Simulation summary

According to r²SCAN ΔSCF on r²SCAN+rVV10 geometries, a C atom (bonded to 3 H and N; C-N 1.46 Å) of intact adsorbed SiMe3(NMe2) on Ir(111)-(2×2)-O (θ = 1/4, fcc sites) (surface coverage 0.98 nm⁻²) (remark: not checked against measurements; at best metastable, as a reacted form is lower) has a C 1s core-level shift vs. C bound to 3 H and N in gas-phase DMATMS after adding the work function of the adsorbate-free surface of -0.16 eV, an initial-state C 1s CLS (ref.: C bonded to 3 H and N in gas-phase DMATMS, work function Φ of the adsorbate-free surface added) of 1.70 eV and a relaxation contribution to the C 1s XPS chemical shift (referenced to C with 3 H and one N as bonded neighbors in TMSDMA vapor, work function of the surface before adsorption added) of -1.86 eV.
According to r²SCAN with HSE06 band edges, the Ca(Nb) defect in zeta-Nb₂O₅ (each chemical potential set to the energy per atom of the pure element) (remark: not checked against measurements) has a formation energy ΔE_f with the Fermi level at the center of the bandgap of 4.35 eV and a q minimizing the formation energy E_f(q) at E_F = E_g/2 above the VBM of -3 e.
According to RPBE//rev-vdW-DF2, the reaction Ni(CH2CHCH2)(Cp)* → Ni(cyclo[CCHCHCHCH])(CH2CHCH2)* + H* on Ni-terminated δ-Ni2Si(100) (axes b < a < c) (remark: close to its periodic image, so may depend on the cell's size; the barrier may be too low, as DFT didn't follow the whole path) has an E_TS − E_IS, with the adsorbed reactant as initial state of 1.56 eV and an E_a,app (from the gas-phase reactant) of 0.26 eV.
At the transition-state theory on optB88-vdW//r²SCAN+rVV10 (no better than guessing on published processes) level, the initial uptake of HfCl4 after the inhibitor 1-octanethiol (100 Pa; a full layer wherever it stays) on clean copper (111) versus OH-terminated amorphous SiO₂ (4.1 OH/nm²) (precursor partial pressure 10 Pa) (remark: r2SCAN+rVV10 missed its lab check on sticking probabilities; first steps on ideal surfaces, not a film's selectivity; one patch of a glass that a learned potential made; the slab has a lower form; this approach missed its lab check on selectivity; uptake on Cu(111) is rough) shows a log10 of the relative uptake rate on Cu(111) versus SiO₂ at 150 °C of -44.1 and a log10 of the relative uptake rate on Cu(111) versus SiO₂ at 250 °C of -36.4.
At the HSE06 ΔSCF on r²SCAN geometries level, a Ga atom (with a share of the trapped electrons; neighbours O at 1.90, 1.91 and 1.95 Å; nearest metal In at 2.95 Å; 1.38 Å from the defect) at an O vacancy (charge 0; the missing O was bonded to 3 In and 1 Ga; nearest metals Ga at 1.4 Å, In at 1.9 Å, In at 2.2 Å, In at 2.6 Å and Ga at 3.4 Å) in amorphous InGaZnO₄ (remark: not checked against measurements; a learned potential made the glass) shows a Ga 2p core-level binding energy shift relative to the Ga average in the defect-free film of -0.10 eV.
At the scalar-relativistic LDA level, the As + Pb system (two neutral atoms in free space) (lowest state found, E(AB) − E(A) − E(B)) (remark: not checked against measurements) shows an interaction potential at an internuclear distance of 0.8 Å of 598.0 eV, an interaction potential at an internuclear distance of 0.9 Å of 365.7 eV and an interaction potential at an internuclear distance of 1 Å of 225.6 eV.
According to ωB97M-V//ωB97X-D3(BJ), gaseous Ru(MeCp)⁻ (triplet, anion of: (methylcyclopentadienyl)ruthenium) (remark: the singlet is spin-contaminated, so the true gap is probably about twice this; a ground state's spin is unsure) has a triplet-to-singlet electronic energy change of 0.17 eV.
At the PBE0-D3(BJ) level, the gas-phase reaction GeMe2F2 → GeMeF2 + Me shows a length of the Ge-C bond to the dissociating ligand before dissociation of 1.919 Å, a Σ(Wiberg-Mayer bond orders) to the leaving ligand of 0.90, a compliance-based force constant of the bond that breaks of 283 N/m, a Bader charge of the leaving ligand in the reactant of -0.32 e and an unrelaxed electronic dissociation energy of 382 kJ/mol.
According to r²SCAN-D4//ωB97X-D3(BJ), the gas-phase ion-pair formation e⁻ + V(O)Me → VMe⁺ + O⁻ + e⁻ (remark: not checked against measurements; a structure keeps a stray imaginary mode) has a thermodynamic energy threshold E_thr at 0 K of 12.05 eV.
According to RPBE//rev-vdW-DF2, I-covered NiAl(100) surface with Al termination (atomic I adlayer) (A = 1.0 nm²) (remark: not checked against measurements) has an average formation energy per adsorbed species at 1.0 per square nanometre, relative to I2 in the gas phase of -1.86 eV, an average formation energy per adsorbed species at 2.0 per square nanometre, relative to I2 in the gas phase of -1.86 eV, an average formation energy per adsorbed species at 3.0 per square nanometre, relative to I2 in the gas phase of -1.85 eV, an average formation energy per adsorbed species at 4.0 per square nanometre, relative to I2 in the gas phase of -1.83 eV, an average formation energy per adsorbed species at 5.0 per square nanometre, relative to I2 in the gas phase of -1.72 eV and an average formation energy per adsorbed species at 6.0 per square nanometre, relative to I2 in the gas phase of -1.62 eV.
At the r²SCAN+rVV10 level, freestanding monolayer h-BN with I substituted at the N site (remark: such values missed their lab check) shows an ε(2+/+) − E_v of -1.10 eV, a defect level ε(+2/+1) with respect to the vacuum level of -7.14 eV, an ε(+/0) − E_v of -0.14 eV, a defect level ε(+1/0) with respect to the vacuum level of -6.18 eV, an ε(0/-) − E_v of 4.61 eV and a defect level ε(0/-1) with respect to the vacuum level of -1.43 eV.
According to r²SCAN+rVV10, 1T-TiS₂ monolayer, free-standing, with one top-side S point vacancy and one W atom (remark: this method missed its lab check) has a binding energy at the most stable site, relative to the free atom (positive = bound) of 6.24 eV, a formation energy at the most stable site, referenced to bulk W of 2.12 eV and a relative energy of the deepest site (zero: adatom on pristine sheet) of -0.82 eV.
According to r²SCAN+rVV10//rev-vdW-DF2, the reaction Co(iPr-dad)2(g) + 37/2 AlH(CH3)2(g) → CoAl(s) + 35/2 AlH2(CH3)(g) + 21/2 CH3CCH(g) + 4 HCN(g) + 14 H2(g) (iPr-dad: 1,4-diisopropyl-1,4-diazabutadiene) (remark: this method missed its lab check, putting depositions too far uphill) has a ΔE_el for the reaction of 45.55 eV, a reaction free energy at 200 °C with each gas at 1 bar of 23.60 eV, a reaction free energy at 300 °C with each gas at 1 bar of 20.04 eV and a reaction free energy at 400 °C with each gas at 1 bar of 16.51 eV.
At the RPBE//r²SCAN+rVV10 level, the reaction Cl* + H* → HCl(g) (recombinative desorption) with one atom from each of two neighbouring top atoms that aren't dimerised (SiH-Cl and GeH-H) on otherwise H-terminated Si(001)-(2×1) (surface supercell of 2.36 nm²) (remark: r2SCAN+rVV10 missed its lab check on barriers; a lower path may exist) shows an activation energy of 1.86 eV and a backward barrier from the adsorbed products of 1.52 eV.
At the r²SCAN-D4/SMD//B3LYP-D4 with no outer waters level, the aqueous-phase complexation of [TiF₅(H₂O)]⁻ with F⁻ yielding [TiF₆]²⁻ and H₂O (remark: the same calculation in ωB97M-V/SMD missed its lab check; the method's mean absolute error on like measurements is 8.8 log units) shows a log K for binding at 25 °C of 15.7.
According to r2SCAN, tetragonal MoSi₂ [I4/mmm, #139] (C11b, [100](011) shear, all other σ_ij = 0) (remark: not checked against measurements; in r2SCAN an instability sets in before the peak) has a γ_eng at τ_peak of 17.5 %.
At the r2SCAN level, Sb substituting for Si at the coincidence interface of tetragonal MoSi2(110) with Si-terminated 3C-SiC(111) (most compressed Si site, solute density 1/0.71 nm⁻², coincidence cell 4:9, twist 0.1°, ε(SiC) = -2%, -2.3%) (remark: not checked against measurements; an idealized interface, with no sites tried inside the SiC) shows a segregation energy relative to a substitutional site in bulk MoSi₂ (negative = favorable segregation) of -0.13 eV.
According to rev-vdW-DF2//r²SCAN+rVV10, the reaction C5H13O2Si* + H2 → C5H14O2Si + H* at a full inhibitor layer of trimethoxy(propyl)silane (bound by Si(nPr)(OMe)3 + H* → SiC5H13O2* + CH4O; 1.6 per nm²) on amorphous Ta2O5 with 4.7 OH per nm² (1.27 nm² cell) (remark: r2SCAN+rVV10 missed its lab check on layers' densities and losses; one patch of a glass that a learned potential made; the slab has a lower form) has a transition-state energy relative to the adsorbed state of 2.32 eV, an apparent activation energy relative to the separated reactants of 2.26 eV, a reaction energy from the separated reactants to the adsorbed products of 1.26 eV, an energy of the separated products relative to the separated reactants of 2.32 eV and a desorption energy E_des of the gas-phase product of 1.06 eV.
According to transition-state theory on r²SCAN+rVV10 (no better than guessing on published processes), the initial uptake of MoCl5 after the inhibitor benzaldehyde (100 Pa; a layer with a one-molecule gap in each cell wherever it stays) on bare Mo(110) versus amorphous Si₃N₄ with 4.3 NH₂ and 4.3 NH per nm² (precursor partial pressure 10 Pa) (remark: this method missed its lab check on sticking probabilities; first steps on ideal surfaces, not a film's selectivity; one patch of a glass that a learned potential made; the slab has a lower form; this approach missed its lab check on selectivity; uptake on Mo(110) may be too high; uptake on Si3N4 may be too high) has a log10 of the relative uptake rate on Mo(110) versus Si₃N₄ at 250 °C of 0.0, a log10 of the relative uptake rate on Mo(110) versus Si₃N₄ at 400 °C of 0.1 and a log10 of the relative uptake rate on Mo(110) versus Si₃N₄ at 550 °C of 0.5.
At the PBEsol level, the solute element Mo at the (100)-oriented free surface of cubic Cu [Fm-3m, #225] (unreconstructed vicinal (9 -1 1) surface, steps along [011], terrace width 11.4 Å, one Mo per 7.6 Å of step length, Mo adatom attached to the step) shows a vertical distance above the unrelaxed step edge of 0.01 Å, a lateral distance from the unrelaxed step edge (positive towards the lower terrace) of 2.47 Å and a minimum Mo-Cu distance of 2.51 Å.
According to CCSD(T)//ωB97X-D3(BJ), the gas-phase EI fragmentation RuH₂(CO) + e⁻ → [RuH(CO)]⁺ + H + 2e⁻ (remark: not checked against measurements) has a thermodynamic energy threshold E_thr at 0 K of 11.02 eV.
At the r²SCAN+rVV10 level, the reaction Mo(PhEt)2 → C16H19Mo* + H* (by C-H scission; Mo(PhEt)2 = bis(ethylbenzene)molybdenum) on bare Pt(111) (1.07 nm² cell) (remark: this method missed its lab check on barriers; crowded by its periodic images; the adsorbed molecule has a nearly broken bond) shows a transition-state energy relative to the adsorbed state of 1.10 eV.
According to HSE06 on r²SCAN geometries, an extra La atom in amorphous TiO2 (charge +3, mean over cells) (remark: not checked against measurements; a learned potential made the glass; a lower path may be missing) has an E_m (10 Å, from lowest-energy site) of 4.48 eV.
At the PBEsol level, N atoms randomly occupying interstitial sites in cubic Rh [Fm-3m, #225] (12.0 defects per 100 lattice sites) shows a typical d_NN(N–N) of 2.95 Å, a typical interatomic distance from nitrogen to the closest rhodium atom of 1.96 Å and a typical d_NN(Rh–Rh) of 2.62 Å.